First-principles data

Formula  Functional  Remark  log10(k_des/s⁻¹) at 200 °C  log10(k_des/s⁻¹) at 300 °C  log10(k_des/s⁻¹) at 400 °C
NH₃* on Mo(111)  detailed balance with unit sticking on rev-vdW-DF2  this method missed its lab check on binding energies  4.3  6.1  7.3
MoO₂I on Si-terminated h-MoSi₂(10-11)  detailed balance with unit sticking on RPBE//rev-vdW-DF2  the same calculation in rev-vdW-DF2 missed its lab check on binding energies  -15.1  -9.2  -5.0